Calculated properties

HSE06 run on monoclinic HfO2 in P21/c, no. 14, (La_Hf–Li_i) defect complex, charge +1, spin 1/2, about C1 symmetry, nucleus: Hf with 7 O at 2.01 to 2.21 Å, 2.21 Å from the atom with the most spin (remark: the isotropic part lacks core polarization) finished: isotropic ¹⁷⁷Hf hyperfine coupling a = -9.75 MHz, axial ¹⁷⁷Hf hyperfine coupling b (A∥ = a + 2b) = -0.41 MHz